Calculated properties

At the HSE level, a substitutional P at the C dangling-bond site (three Si neighbours) near the interface between Al₂O₃ and 4H-SiC(0001) (1.1 Å into the 4H-SiC from interface 2, the C face, (000-1), of 4H-SiC against Al2O3) (remark: one site in one model; not checked against measurements) shows a passivation reaction energy (negative if exothermic) exchanging atoms with black P and graphite (Fermi level at mid-gap of 4H-SiC) of -0.55 eV.